Calculated properties

compound	system	functional	remark	Al 2p3/2 core-level shift with respect to the substrate line [eV]
amorphous Al₂O₃ with 7.2 F atoms/nm²	surface Al atom (bonded to 4 O and F, and to O of the adsorbate; 1.8 Å below the adsorbate-free surface's top heavy atom) beside intact adsorbed H2O2, θ = 0.90 nm⁻²	HSE06 ΔSCF on r2SCAN+rVV10 geometries	its lab check passed, but had no case like this; one small patch, and a learned potential made the glass; the surface is metastable, as it has a lower form; a bond of the surface opens	0.68